Rh$_{3}$MnAs$_{4}$ [Pm]
functional: DFT (LDA)
calculated VBM–CBM gap: 0.0 eV